formula; space group; system; theory; remark; result
Hf3Zr3Ti2N8 (hafnium zirconium titanium nitride); #8; neutral N vacancy defect (Vac_N) (next to 2 Ti and 4 Zr), supercell size: 48 atoms, reference: pure elements; DFT-PBEsol; -; E_form 3.17 eV
SnGe; Cm; As substituting for Ge (next to 2 Ge and 2 Sn), 1 in 18; DFT-HSE06; -; ΔE_sub 0.24 eV
In2AlAsSb2; #119; (100) facet, 6.6-Å-thick slab; PBEsol+D3(BJ); -; theoretical bandgap energy 0.16 eV
In4Al4PNAs6; #121; -; mBJ; -; electron effective mass m* 0.13 m₀
CsHgFCl2; #11; O dopant on a F site (O_F), on 1 of 6 sublattice sites; DFT-r2SCAN; -; "cell parameter a 7.494 Å; lattice parameter b 4.673 Å; lattice constant c 8.477 Å; average distance from the dopant site to its nearest neighbor 2.019 Å; ΔV/V (per-atom volumes) 0.640 %"
In6GaAs7 (indium gallium arsenide); #160; -; PET-OMat-S (machine-learned potential); -; formation energy per atom -0.24 eV/atom
ε-InSe; P-6m2; V substituting for Se (site 1 of 2), 1 in 16; PBEsol+SOC; doubtful: the moment doesn't fit the electron count, so bands are partly filled on this k-mesh; "total spin magnetic moment of the cell 3.981 μ_B; maximum spin magnetic moment on a single atom 2.803 μ_B; highest atom-resolved orbital moment mL in absolute value 0.066 μ_B"
HfZr5N6 (hafnium zirconium nitride); #187; neutral antisite Zr on the Hf sublattice (Zr_Hf), supercell size: 48 atoms; DFT-r2SCAN; -; density of states N(E) averaged over approximately EF ± 0.4 eV 0.244 states/eV per atom
HfTaV2Ge2 (hafnium tantalum vanadium germanide); #99; Ti dopant on a Hf site (Ti_Hf), on 1 of 4 sublattice sites; DFT-r2SCAN; -; density of states N(E) averaged over approximately EF ± 0.4 eV 0.441 states/eV per atom
Y4PtIn3 intermetallic; -; (110) slab, ≈10-Å-thick layer with the outermost Y substituted by Lu, indices in the ordered crystal's lattice basis; HISS; doubtful: this k-mesh is coarse for a metal; WF 3.74 eV
Mn2ZnC (manganese zinc carbide); #194; (10-10) facet, 4.9-Å-thick slab; DFT-PBEsol; -; WF 4.44 eV
CdGa2SnO6 (cadmium gallium tin oxide); #15; (001) facet, 11.1-Å-thick slab; DFT (LDA); -; ionisation energy 6.46 eV
CoSn4 intermetallic; #125; (100) facet, 9.3-Å-thick slab; DFT-HSE06; -; theoretical bandgap energy 0.00 eV
MgGa2SnN4 (magnesium gallium tin nitride); #6; neutral Mg vacancy defect (Vac_Mg), supercell size: 32 atoms, reference: pure elements; DFT-HSE06; -; E_form 6.91 eV
Ti3Fe2Pd intermetallic; -; (110) slab, film thickness ~8 Å, plane indexed on the ordered lattice; MGGAC; -; density of states N(E) averaged over approximately EF ± 0.2 eV 0.744 states/eV per atom
CoAgCu4 intermetallic; #99; -; DFT-PBEsol; -; total magnetic moment per atom 0.27 Bohr magnetons per atom